Within r2SCAN meta-GGA, interstitial H in amorphous InGaZnO4 (charge -1, with H bonded to Ga at 1.57 Å, In at 2.06 Å, and 2.49 Å from the nearest O) (remark: a learned potential made the glass; this method's wavenumbers just missed their lab check) is found to have a highest harmonic wavenumber of H of 1936 cm-1 and a Bader charge of H of -0.45 e.